Simulation summary

r2SCAN+U run on Ti₂Ga₂Zn₂O₉ [No. 12], spin polarization neglected finished: density ρ = 4.97 g cm⁻³
r²SCAN run on YGeH [Cmcm] finished: density ρ = 5.77 g cm⁻³, E_hull (compound itself excluded from the hull) = -37 meV per atom, cohesive energy = 4.26 eV/atom, DOS(EF) = 0.17 per eV per atom
r²SCAN run on TmPdAl [Pnma] finished: density ρ = 8.77 g cm⁻³, E_hull (compound itself excluded from the hull) = -51 meV per atom, DOS(EF) = 0.39 per eV per atom
r²SCAN run on GaCuSeS [No. 24] finished: density ρ = 5.04 g cm⁻³, E_hull (compound itself excluded from the hull) = 8 meV per atom, cohesive energy = 3.69 eV/atom
r²SCAN run on Mo₇Zr [No. 123] finished: density ρ = 9.77 g cm⁻³, E_hull (compound itself excluded from the hull) = 42 meV per atom, cohesive energy = 5.64 eV/atom, DOS(EF) = 0.55 per eV per atom
r²SCAN run on TbFeSi [P4/nmm] finished: density ρ = 7.37 g cm⁻³, E_hull (compound itself excluded from the hull) = 53 meV per atom, DOS(EF) = 0.77 per eV per atom
r2SCAN+rVV10 run on In4AsP3 [Amm2] finished: density ρ = 4.98 g cm⁻³, E_hull (compound itself excluded from the hull) = 4 meV per atom, cohesive energy = 3.38 eV/atom
r2SCAN+rVV10 run on delafossite AgLuO₂ finished: density ρ = 8.48 g cm⁻³, E_hull (compound itself excluded from the hull) = 10 meV per atom, cohesive energy = 5.86 eV/atom
r²SCAN run on Al₉Ir₃Ca₂ [No. 63] finished: density ρ = 6.33 g cm⁻³, E_hull (compound itself excluded from the hull) = -68 meV per atom, cohesive energy = 4.94 eV/atom, DOS(EF) = 0.33 per eV per atom
r²SCAN run on MgCu₂SiSe₂S₂ [No. 5] finished: density ρ = 4.14 g cm⁻³, E_hull (compound itself excluded from the hull) = 22 meV per atom, cohesive energy = 3.88 eV/atom
r²SCAN run on GaV₈ [No. 139] finished: density ρ = 6.49 g cm⁻³, E_hull (compound itself excluded from the hull) = 35 meV per atom, cohesive energy = 4.54 eV/atom, DOS(EF) = 0.97 per eV per atom
r2SCAN+rVV10 run on I-copper(I) tetrathiomolybdate finished: density ρ = 4.02 g cm⁻³, E_hull (compound itself excluded from the hull) = 69 meV per atom, cohesive energy = 4.32 eV/atom
r²SCAN run on Lu₂TeO₆ (lutetium tellurate) [No. 136] finished: density ρ = 8.12 g cm⁻³, E_hull (compound itself excluded from the hull) = 46 meV per atom, cohesive energy = 5.81 eV/atom
r²SCAN run on Mn2Ru4GaGe [R-3m] finished: density ρ = 10.27 g cm⁻³, E_hull (compound itself excluded from the hull) = -11 meV per atom, cohesive energy = 5.14 eV/atom, DOS(EF) = 0.54 per eV per atom
r²SCAN run on B20 rhodium silicide finished: density ρ = 8.48 g cm⁻³, E_hull (compound itself excluded from the hull) = 39 meV per atom, cohesive energy = 5.86 eV/atom, DOS(EF) = 0.12 per eV per atom; vs observed: density 8.5 g/cm³ (B20, X-ray density)
r²SCAN run on BaY2O4 [Pnma] finished: density ρ = 5.77 g cm⁻³, E_hull (compound itself excluded from the hull) = -29 meV per atom, cohesive energy = 6.68 eV/atom